| formula | system | method | remark | q_Bader of the reacting Pd atom at the TS [e] | q_Bader of the reacting Ti atom at the TS [e] | q_Bader of the reacting N atom at the TS [e] |
|---|---|---|---|---|---|---|
| unpassivated Pd(111) surface | reaction Ti(NMe2)4 → Ti(NMe2)3* + NMe2* (dissociative adsorption), surface supercell of 1.05 nm² | r2SCAN+rVV10 | crowded by its periodic images; r2SCAN+rVV10's magnetism here may be an artefact; the saddle may be that of another motion | 0.19 | 1.93 | -0.95 |